## a-Mg0.6Ti0.4O1.4/GaAs insulator-semiconductor interface
DFT (r2SCAN) results
remark: a learned potential made the glass; this method failed its lab check
gate dielectric density: 3.265 g/cm³
insulator's high-frequency relative permittivity ε_∞: 3.624

## Ta (100)/ML MoSi2N4
r2SCAN+rVV10 results
remark: the sheet didn't stay whole
unrelaxed work of separation W_sep: 0.891 J/m^2
monolayer–substrate separation: 2.515 Å
work function Φ of the contact: 3.929 eV
ΔE_vac on adding the sheet: -0.489 eV

## P-3m1 TiSe2(0001) on R3m Sb2TeSe2(0001)
r2SCAN+rVV10 results
remark: this method failed a lab check: work of separation
work of separation (WoS): 0.31 J/m^2

## Cd(0001) on HfO2(001) (baddeleyite structure)
r2SCAN+rVV10 results
equilibrium interfacial distance d_0: 2.30 Å

## largely disordered Lu/a-ZrO2 gate stack, interfacial oxygen 7 nm⁻²
DFT (r2SCAN) results
remark: a learned potential made the glass
vacuum WF of the gate electrode with the dielectric removed: 3.348 eV

## orthorhombic TiSi (110)/orthorhombic Zn2SnO4 (100) [spinel (110)]
r2SCAN+rVV10 with HSE06 band edges results
remark: this method failed a lab check: a barrier's change between two metals on one substrate
barrier height Φ_Bn: 0.05 eV
barrier height Φ_Bp: 2.76 eV

## P63/mmc Ti2GaC(0001) on Fd-3m ZnGa2O4(111)
r2SCAN+rVV10 results
remark: this method failed a lab check: work of separation
work of separation (WoS): 3.54 J/m^2

## tetragonal AgAlSe2 (101)/chalcopyrite MgGeAs2 (101) heterojunction, coincidence cell 2
r2SCAN+rVV10 results
remark: this method missed its lab check
valence band step from MgGeAs2 to AgAlSe2: -0.64 eV
conduction band step from MgGeAs2 to AgAlSe2: -0.08 eV

## face-centered cubic Rh (100)/rhombohedral Ba2NF (10-14)
r2SCAN+rVV10 with HSE06 band edges results
remark: this method failed a lab check: a barrier's change between two metals on one substrate
barrier height Φ_Bn: 0.55 eV
barrier height Φ_Bp: 1.29 eV

## P6/mmm ThIr5(10-10) on R-3m CdCN2(01-12)
r2SCAN+rVV10 results
remark: this method failed a lab check: work of separation
work of separation (WoS): 1.89 J/m^2

## GaAs/Al0.0625Ga0.9375P0.625Sb0.375 heterostructure (substrate: GaAs(001))
HSE06 with spin–orbit coupling results
conduction band step from GaAs to Al0.0625Ga0.9375P0.625Sb0.375: 0.356 eV
valence band step from Al0.0625Ga0.9375P0.625Sb0.375 to GaAs: -0.251 eV
computed energy gap of GaAs: 1.304 eV
computed energy gap of Al0.0625Ga0.9375P0.625Sb0.375: 1.409 eV

## monoclinic Nb2O5 (100) on a rhombohedral LaAlO3 (0001) substrate
r2SCAN+rVV10 results
work of separation (WoS): 1.45 J/m^2
shortest interatomic distance across the interface: 2.09 Å
interface dipole potential: 2.62 eV

## hexagonal V2AlC (0001) on a bixbyite Dy2O3 (110) substrate
r2SCAN+rVV10 results
remark: this method failed a lab check: work of separation
work of separation (WoS): 1.58 J/m^2

## tetragonal InGaAs2 (100) [zincblende (110)] on a rhombohedral GeTe (11-20) substrate
r2SCAN+rVV10 results
work of separation (WoS): 0.62 J/m^2
shortest interatomic distance across the interface: 2.47 Å
interface dipole potential: -0.09 eV

## ZrSi2 on GaAs(001)
DFT (r2SCAN) results
γ_int: 0.26 J/m^2

## cubic Pd16S7 (110) on a cubic BP (110) substrate
r2SCAN+rVV10 results
remark: this method failed a lab check: work of separation
work of separation (WoS): 2.85 J/m^2

## tetragonal CdSnP2 (110)/cubic CdS (110) heterojunction
hybrid DFT (HSE06) results
remark: not checked against measurements
valence band step from CdS to CdSnP2: 1.07 eV
conduction band step from CdS to CdSnP2: 0.17 eV

## GdSi2 contact to ZnO (0001)
DFT (r2SCAN) results
γ_int: -3.95 J/m^2

## Y (0001) deposited on B-terminated aluminium diboride-type HfB2 (0001)
r2SCAN+rVV10 results
interfacial cleavage energy: 5.31 J/m^2
W_ad (capped at 2γ_metal): 2.42 J/m^2
contact angle: 0 °
equilibrium interfacial distance d_0: 1.90 Å

## crystalline Hf3TaC4/a-ZrO2 gate stack, interfacial oxygen 7 nm⁻²
r2SCAN with HSE06 band edges results
remark: a learned potential made the glass; doubtful
barrier height Φ_Bp: 4.291 eV

## P63/mmc Pt2Si3(0001) on P63/mmc MoSe2(0001)
r2SCAN+rVV10 results
shortest interatomic distance across the interface: 2.75 Å
interface dipole potential: 0.31 eV

## largely disordered Mg3V/a-HfO2 gate stack, interfacial oxygen 2 nm⁻²
DFT (r2SCAN) results
remark: a learned potential made the glass; this method failed its lab check
effective work function (EWF): 3.384 eV

## tetragonal ZnSnAs2 (110)/cubic InAs (110) heterojunction
r2SCAN+rVV10 with HSE06 band edges results
remark: not checked against measurements
valence band step from InAs to ZnSnAs2: 0.06 eV
conduction band step from InAs to ZnSnAs2: 0.41 eV

## Cr3Si contact to Si (110)
r2SCAN with HSE06 band edges results
barrier height Φ_Bn: 0.37 eV
barrier height Φ_Bp: 0.75 eV